Simulation summary

Q: What does SevenNet-l3i5 (machine-learned potential) give for an ultrathin sheet of NaSbSeTe (uniaxial strain of -1.2% parallel to the shortest primitive vector)?
A: The total energy per atom referenced to zero strain is 0.468 meV/atom and the uniaxial membrane stress (negative in compression) is -0.532 N/m.

Q: What does rev-vdW-DF2 give for Sn4S3Se4Te (P3m1) (+3% uniaxial strain along [0001])?
A: The mean atomic volume is 26.3 Å^3/atom.

Q: What does LDA give for zirconium tetraiodide (P2/c) (uniaxial strain ∥ [100]: -2.4%)?
A: The total energy per atom referenced to zero strain is 1.146 meV/atom and the uniaxial normal stress (compression negative) is -0.395 GPa.

Task: estimate the PBE+D3(BJ) result for BiSb3SeTe5 (Cm) (-2.4% biaxial strain in the (100) plane).
Answer: mean atomic volume 30.4 Å^3/atom

Q: What does GGA-PBE give for Zr2CN (P4/mmm)?
A: The N(E) within ~0.2 eV of EF is 0.255 states/eV per atom and the average electron speed at the Fermi level is 7.898 10⁵ m/s.

Q: What does AM05 give for Zn6S5Se (P3m1)?
A: The hole effective mass (harmonic mean over directions) is 0.416 m_0.

Q: What does vdW-DF-C09 give for cadmium chromium oxide (CdCrO2) (P4/mmm) (remark: not the ground state)?
A: The magnetic moment is 0.80 μ_B/atom.

Q: What does LDA give for cubic double perovskite Sr2ZnMoO6?
A: The lattice parameter a is 7.798 Å, the crystal density is 6.060 g/cm³, the nearest-neighbor distance averaged over all atoms is 2.072 Å, the smallest first-neighbour distance of oxygen is 1.884 Å and the maximum first-shell O–neighbour separation r_max is 2.015 Å.

Task: estimate the GGA-PBE result for MnFe3 (C2/m) (+4.5% uniaxial strain along [001]).
Answer: lattice parameter a 4.337 Å, b lattice parameter 2.451 Å, cell length c 8.577 Å, crystal density 8.180 g/cm³, nearest-neighbor distance averaged over all atoms 2.451 Å and smallest first-neighbour distance of iron 2.451 Å

Task: estimate the optB88-vdW result for hafnium titanium nickel silicide (Hf2TiNiSi4) (Pm) (+5.4% shear deformation between [100] and [010]).
Answer: N(E) within ~0.2 eV of EF 0.567 states/eV per atom

Q: What does B3LYP give for barium tungsten sulfide (Ba3WS6) (Fm-3m) (at 1.5 GPa)?
A: The calculated energy gap is 1.09 eV.

Q: What does GGA-PBE give for an ultrathin sheet of Mo2ReS5Se (uniaxial strain of -2% parallel to the shortest primitive vector)?
A: The N(E) within ~0.2 eV of EF is 0.480 states/eV per atom, the total energy per atom referenced to zero strain is 4.100 meV/atom and the uniaxial membrane stress (negative in compression) is -1.990 N/m.